crystal & case & functional & remark & result \\
\hline
V_O in amorphous In-Zn-O (In:Zn = 5:1 at. ratio) & electron chemical potential at the CBM, ½O2 as the reservoir & HSE06 (relaxed in HSE06) & a learned potential made the glass; not checked against measurements & sample-to-sample standard deviation of the sum of the lowest formation energy and the long-range migration barrier, charge state +2 0.28 eV \\
O vacancy in low-density a-InGaZnO4 (density 5.24 g/cm³) & electron chemical potential at the CBM, ½O2 as the reservoir & hybrid DFT (HSE06) & a learned potential made the glass; not checked against measurements & sample-to-sample standard deviation of the sum of the lowest formation energy and the long-range migration barrier, charge state +2 0.28 eV \\
interstitial H in amorphous In-Ga-Zn-O with an In:Ga:Zn atomic ratio of 1:3:6 & electron chemical potential at the CBM, ½H2 as the reservoir & HISS & a learned potential made the glass; the activation energy is too high, to judge by measurements & sample-to-sample standard deviation of the sum of the lowest formation energy and the long-range migration barrier, charge state +1 0.12 eV \\